Computed values

At the r2SCAN+rVV10 level, a zinc-for-aluminum substitution (Zn$_\text{Al}$) in AlFeLa$_2$O$_6$ in No. 12 (on 1 of 4 sublattice sites) (remark: not the ground state) shows a net magnetic moment of the simulation cell (spin only) of 19 μ_B and a maximum site-projected spin moment of 3.975 μ_B.
At the PET-OMAD-S (machine-learned potential) level, Sb substituting for Sn (9-fold site) in Ca3Ni2Sn4 in C2/m (1 in 16) shows a substitution energy of -0.31 eV.
At the HSE06 hybrid DFT level, the (010) surface of fergusonite lutetium orthoniobate (d$_{slab}$ = 16.2 Å) shows a calculated energy gap of 4.98 eV.
At the HSE06 hybrid DFT level, a neutral Sb vacancy (site 3 of 5) in In5AlAsSb5 in Cm (36-atom cell) shows a calculated largest spacing between adjacent energy levels near the Fermi level of 0.527 eV and a calculated E$_{LUMO}$ − E$_{HOMO}$ of 0.000 eV.
According to DFT (PBEsol), a scandium-for-hafnium substitution (Sc$_\text{Hf}$) (16-fold site) in Cr$_3$Hf in No. 12 (on 1 of 9 sublattice sites) has an electronic DOS in a window of about ±0.4 eV centered on the Fermi energy of 0.832 states/eV per atom.
According to r2SCAN meta-GGA, the (010) surface of GaAl4PAs4 in Imm2 (10.0 Å film) has an IP of 5.59 eV.
At the DFT (PBEsol) level, the (100) surface of AlZrTaO6 in P42nm (9.3 Å film) shows an electron affinity of 4.63 eV.
According to r2SCAN meta-GGA, HgCd$_7$S$_8$ in No. 156 has a calculated largest spacing between adjacent energy levels near the Fermi level of 1.108 eV and a calculated E$_{LUMO}$ − E$_{HOMO}$ of 1.108 eV.